DFT results

Q: What does PBE+D3 give for Hg3 S1 Se1 Te1 (space group P3m1)?
A: The ΔHf is -0.12 eV/atom.

Q: What does PBE give for InAl2As3 (space group P3m1)?
A: The ΔHf is -0.40 eV/atom.

Task: estimate the PW91 result for C2 Si1 Ta1 Ti2 (space group P6_3mc) (remark: doubtful: it includes the strain energy of another functional's geometry).
Answer: ΔHf -0.84 eV/atom

Q: What does PBEsol give for rock-salt SrO?
A: The ΔHf is -2.83 eV/atom.
When it is measured, the formation enthalpy is -589.9 kJ/mol (298 K).

Task: estimate the LDA result for ordered InAlSb0.5As2.5 (space group R3m) (remark: doubtful: it includes the strain energy of another functional's geometry).
Answer: ΔHf -0.12 eV/atom

Q: What does r2SCAN give for Br1 Cd1 In1 S2 (space group C2/m)?
A: The ΔHf is -0.86 eV/atom.

Task: estimate the rev-vdW-DF2 result for Mo1 Te4 V1 (space group P-6m2).
Answer: ΔHf -0.28 eV/atom

Task: estimate the AM05 result for Ga2 N1 P1 (space group P3m1).
Answer: ΔHf -0.26 eV/atom